DFT (LDA) run on intermetallic Ca2Ir3ZnGa4 (space group P-4m2) finished: near-Fermi-level density of states (DOS, window half-width ≈ 0.4 eV) = 0.458 states/eV per atom
DFT-PBEsol run on calcium iridium indium germanide (Ca2Ir4InGe3) (space group C222), Ni at the Ir position (Ni_Ir) (site 1 of 3), 1 in every 12 substituted finished: near-Fermi-level density of states (DOS, window half-width ≈ 0.4 eV) = 0.456 states/eV per atom
optB88-vdW run on indium gallium selenide (In3Ga3Se8) (space group R-3m) finished: near-Fermi-level density of states (DOS, window half-width ≈ 0.4 eV) = 0.270 states/eV per atom
BEEF-vdW run on Li2BaMg2Si2 (space group R-3m) finished: near-Fermi-level density of states (DOS, window half-width ≈ 0.4 eV) = 0.158 states/eV per atom
DFT-PBEsol run on intermetallic NbWCo6 (space group P-6m2), neutral Co-site vacancy (V_Co) (site 2 of 2), 24-site supercell finished: near-Fermi-level density of states (DOS, window half-width ≈ 0.4 eV) = 0.971 states/eV per atom, degree of spin polarisation around E_F = -2.04 %, maximum site-projected spin moment = 0.104 Bohr magnetons
hybrid DFT (HSE06) run on mitrofanovite Pt3Te4, Y at the Pt position (Y_Pt) (next to 6 Te), 1 in every 21 substituted finished: near-Fermi-level density of states (DOS, window half-width ≈ 0.4 eV) = 0.304 states/eV per atom
DFT-PBEsol run on MgSc2Au4Al (space group R-3m), Li substituting for Mg, 1 in 4 finished: near-Fermi-level density of states (DOS, window half-width ≈ 0.4 eV) = 0.455 states/eV per atom
WC run on intermetallic CrMoRu6 (space group P-6m2) finished: near-Fermi-level density of states (DOS, window half-width ≈ 0.4 eV) = 1.042 states/eV per atom
DFT (r2SCAN) run on magnesium rhodium cobalt boride (Mg2Rh5CoB2) (space group P4/mbm), Zn at the Mg position (Zn_Mg), 1 in every 8 substituted finished: near-Fermi-level density of states (DOS, window half-width ≈ 0.4 eV) = 0.407 states/eV per atom, degree of spin polarisation around E_F = -23.07 %, net magnetic moment of the simulation cell (spin only) = 12.52 Bohr magnetons, maximum site-projected spin moment = 2.325 Bohr magnetons
r2SCAN+rVV10 run on intermetallic LaRu (space group P6_3/mmc), neutral O at an interstitial site (O_i), 32-site supercell (remark: doubtful) finished: near-Fermi-level density of states (DOS, window half-width ≈ 0.4 eV) = 0.505 states/eV per atom
r2SCAN+SOC run on intermetallic NbVAl2 (space group P4/mmm) finished: near-Fermi-level density of states (DOS, window half-width ≈ 0.4 eV) = 0.617 states/eV per atom
DFT (r2SCAN) run on intermetallic Ni2AuZn (space group P4/mmm), neutral Au antisite on the Zn site (Au_Zn), 32-site supercell finished: near-Fermi-level density of states (DOS, window half-width ≈ 0.4 eV) = 0.769 states/eV per atom, degree of spin polarisation around E_F = -56.33 %, net magnetic moment of the simulation cell (spin only) = 6.343 Bohr magnetons, maximum site-projected spin moment = 0.440 Bohr magnetons